DFT results

1. SiC (No. 186), (4,2) stacking fault on (0001), 4H, Zhdanov sequence towards the Si face, periodic images of the fault 45 Å apart: r²SCAN (remark: not checked against measurements) calculated BGN 0.415 eV, ΔE_VBM (E_VBM minus that of the perfect crystal) 0.012 eV, conduction band offset relative to the perfect crystal (positive upward) -0.403 eV
2. GaAs (No. 216), intrinsic stacking fault (ISF) on (111), biaxially compressed by 2% in the plane, recurring with a period of 46 Å: TASK on r²SCAN geometries (remark: not checked against measurements; a shift away from the gap comes only from the repetition) calculated BGN 0.012 eV, ΔE_VBM (E_VBM minus that of the perfect crystal) 0.018 eV, conduction band offset relative to the perfect crystal (positive upward) 0.007 eV
3. ZnS (No. 216), intrinsic stacking fault (ISF) on (111), biaxially compressed by 2% in the plane, recurring with a period of 44 Å: r²SCAN (remark: not checked against measurements; a shift away from the gap comes only from the repetition) calculated BGN -0.005 eV, ΔE_VBM (E_VBM minus that of the perfect crystal) 0.003 eV, conduction band offset relative to the perfect crystal (positive upward) 0.008 eV
4. Si (No. 227), embedded four-layer slab with hexagonal stacking on (111), two interfaces together, periodic repeat of 50 Å: TASK on r²SCAN geometries (remark: not checked against measurements; a shift away from the gap comes only from the repetition) calculated BGN 0.088 eV, ΔE_VBM (E_VBM minus that of the perfect crystal) 0.135 eV, conduction band offset relative to the perfect crystal (positive upward) 0.047 eV
5. BN (No. 186), (101̄0) Holt-type IDB, periodic images 31 Å apart: TASK on r²SCAN geometries (remark: not checked against measurements) calculated BGN 2.124 eV, ΔE_VBM (E_VBM minus that of the perfect crystal) 1.411 eV, conduction band offset relative to the perfect crystal (positive upward) -0.713 eV